{"compound": "CaPt4Si2", "space_group": "Pnma, No. 62", "system": "(001)-oriented surface", "method": "r²SCAN", "work function [eV]": 3.78}
{"compound": "Fe2Co13", "space_group": "C2/m, No. 12", "system": "(111)-oriented surface", "method": "r²SCAN", "work function [eV]": 4.01}
{"compound": "fluorite-type rhodium dihydride", "system": "(111)-oriented surface", "method": "r²SCAN", "work function [eV]": 5.30}
{"compound": "Er2PdSi3", "space_group": "P6/mmm, No. 191", "system": "(10-11)-oriented surface", "method": "r²SCAN", "work function [eV]": 3.33}